Computed values

According to HSE06 ΔSCF, an added W atom (bonded to 6 O at 1.77 to 2.52 Å; 1.0 Å into the bixbyite In2O3 from the interface) at W on In's site with added H (charge +3; spin moment 1 μB; at the interface) in a stack of bixbyite In2O3(001) capped with amorphous Al2O3 (remark: atoms' shifts narrowly missed their lab check; one small model of the interface; the mean of any spin-split line; includes a wider rearrangement of the stack) has a core-level W 4f7/2 binding energy (from the valence band maximum of bixbyite In2O3, calibrated to one measured line) of 32.67 eV. At the DD-PBE0 level, (N2)_i in a-InGaZnO4 (3 K/ps quench) (averaged over void-adjacent sites) (remark: a learned potential made the glass; not checked against measurements; a lower hop is often missed; one hop doesn't show how mobile it is) shows a lowest single-hop barrier (charge 0, N2 moves to another place) of 1.72 eV. According to r²SCAN+rVV10, wurtzite Zn0.67Mg0.33O doped with Si (2.08% of cation sites), charge-compensated by cation vacancies (2.08% of cation sites) (σ = 0, Zn30Mg16SiO48 SQS (one configuration), homogeneous P reversal, wurtzite → h-BN-like → inverted wurtzite) has a mean travel of the anions relative to the cations of 1.193 Å and an effective charge of an anion over its travel of -2.00 e. According to r2SCAN meta-GGA, praseodymium-doped Hf0.5Zr0.5O2, monoclinic P21/c polymorph, 12.5% cation-site substitution, 3.12% of O sites vacant as compensation (fully relaxed, single Hf14Zr14Pr4O62 SQS) (remark: not checked against measurements; 4f levels left out) has a computed band gap (counting any defect levels) of 4.14 eV. According to transition-state theory on HSE06-D3(BJ)//r²SCAN+rVV10, the etch step (*N)2(*NH)Si(OH) + HF(g) + NH3(g) → (*N)(*NH)SiF(OH) + *NH + NH3(g) (HF breaking the Si-N back bond (to *N), with NH3 as the proton's relay) on β-Si3N4(0001) with surface group densities of 6.0 nm⁻² for OH and 6.0 nm⁻² for NH (cell area 1.50 nm²) (remark: r2SCAN+rVV10 missed its lab check on barriers; a higher saddle may lie on the way; a proton is already shared or passed in the adsorbed state; the saddle covers only a later part of the step; the surface is metastable, as it has a lower form) has a log10 of the rate constant of crossing the barrier in s⁻¹ (from the adsorbed state, 25 °C) of -12.5, a log10 of the rate constant of crossing the barrier in s⁻¹ (from the adsorbed state, 250 °C) of -1.2 and a log10 of the rate constant of crossing the barrier in s⁻¹ (from the adsorbed state, 600 °C) of 4.9. According to ωB97M-V/SMD//B3LYP-D4 with no outer waters, the aqueous conversion of [Hg(C2HO4)(H2O)5]⁺ (octahedral, singlet, ligand bound by 1 carboxyl O, protonated at carboxyl O) to [Hg(C2HO4)(H2O)3]⁺ (trigonal bipyramidal, singlet, ligand bound by 2 carboxyl O, protonated at carboxyl O) (balanced by liquid water; ligand, in any protonation state: oxalate) (remark: not checked against measurements) has a standard Gibbs energy change at 25 °C of -1.3 kJ/mol. At the harmonic transition-state theory on rev-vdW-DF2 level, the reaction Ir(CH2CHCHCH2)(Cp)* → Ir(cyclo[CCHCHCHCH])(CH2CHCHCH2)* + H* on Ir(111) precovered with 5.6 CO per nm² (1.61 nm² cell) (remark: this method missed its lab check on clean surfaces' barriers; the barrier may be too low, as DFT didn't follow the whole path; may be too fast, as any rise to the separated fragments isn't counted) shows a log10 of the forward rate constant in s⁻¹ (200 °C) of 11.0, a log10 of the forward rate constant in s⁻¹ (300 °C) of 11.4 and a log10 of the forward rate constant in s⁻¹ (400 °C) of 11.6. At the PBEsol on rescaled r²SCAN geometries level, the V_N–S complex in TaN (P-62m) (S with 5 Ta and 2 N neighbors, including N vacancy formation, chemical potentials from gaseous S2 for S and the pure element for N) (remark: not checked against measurements) shows a solution energy (without zero-point energy) of 3.33 eV and a solution energy (with zero-point energy from r2SCAN) of 3.40 eV. At the r²SCAN on r²SCAN+rVV10 geometries level, a C atom (in a molecule with no bond to the surface; bonded to 2 H and 2 C; one of 4 alike) of intact adsorbed HexSH on H/Ru(0001) (1 ML, fcc hollow) (surface coverage 0.99 nm⁻²) (remark: the hole is probably overscreened in this small cell) shows a Bader charge of C (with the core hole, counting its charge) of -1.05 e and an adsorbate's gain of Bader electrons with the core hole (which overstates the charge transfer) of 0.18. According to HSE06 hybrid DFT, the complex formed by substitutional Ca on the Al site and substitutional C on the O site in sapphire (Al2O3) (charge -1, spin 1, about C1 symmetry, nucleus: O with 4 Al at 1.85 to 1.97 Å, 2.66 Å from the atom with the most spin) has an isotropic ¹⁷O hyperfine coupling a of -16.3 MHz, an axial ¹⁷O hyperfine coupling b (A∥ = a + 2b) of -3.62 MHz, a quadrupole coupling eQVzz/h of ¹⁷O of 2.16 MHz, a field-gradient asymmetry η of 0.39, a net spin on the atom (in its Voronoi cell) of 0.046 electrons and a net s spin on the atom (in its PAW sphere) of 0.004 electrons. At the r2SCAN meta-GGA level, Be on B's site next to C on B's site in BN (F-43m) (charge 0, Cs symmetry, atom: the defect's C, with 4 N as neighbours) shows an on-site force constant (stiffest axis, with all other atoms held) of 43.2 eV/Å², an on-site force constant (middle axis, with all other atoms held) of 38.8 eV/Å² and an on-site force constant (softest axis, with all other atoms held) of 37.4 eV/Å². At the DD-PBE0 on HSE06 geometries level, substitutional Co on the Hf site in zircon-type HfSiO4 (charge -1, spin 2, about C2v symmetry, nucleus: Si with 4 O at 1.61 to 1.62 Å, 2.79 Å from the atom with the most spin) (remark: the isotropic part lacks core polarization) shows an isotropic ²⁹Si hyperfine coupling a of 2.90 MHz and an axial ²⁹Si hyperfine coupling b (A∥ = a + 2b) of -0.57 MHz.